Computed values

We ran GFN1-xTB (tight binding) on rhombohedral graphite (carbon) (initialized in form 2 of R-3m) and found that its Hill shear modulus is 110.5 GPa, its E_VRH is 275.4 GPa, its elastic stiffness coefficient c11 is 1169 GPa, its elastic stiffness coefficient c12 is 336.6 GPa, its elastic stiffness coefficient c13 is 2.08 GPa and its elastic stiffness coefficient c33 is 23.84 GPa. In experiments on C (diamond, Fd-3m), the shear modulus is 520 GPa and the Young's modulus is 1000 GPa (298 K).
When BaPtBi (P213) is calculated with PET-OMat-S (machine-learned potential), the Hill shear modulus is 10.18 GPa, the E_VRH is 28.48 GPa, the elastic stiffness coefficient c11 is 60.25 GPa, the elastic stiffness coefficient c12 is 40.34 GPa, the elastic stiffness coefficient c44 is 10.34 GPa and the isotropic Poisson ratio (VRH) is 0.399.
We ran PET-OMat-S (machine-learned potential) on Sc3B5N8 (C2, no. 5) and found that its Hill shear modulus is 55.66 GPa, its E_VRH is 143.0 GPa, its isotropic Poisson ratio (VRH) is 0.284, its longitudinal wave speed cL in a polycrystal is 7.781 km/s, its speed of sound (shear waves, polycrystal) is 4.270 km/s and its ΘD (elastic) is 652.8 K.
When the palladium aluminum germanide PdAl2Ge2 (P-3m1, no. 164) is calculated with PET-OMat-S (machine-learned potential), the Hill shear modulus is 6.26 GPa, the E_VRH is 18.28 GPa, the elastic stiffness coefficient c11 is 104.2 GPa, the elastic stiffness coefficient c12 is 79.75 GPa, the elastic stiffness coefficient c13 is 68.29 GPa and the elastic stiffness coefficient c33 is 76.41 GPa.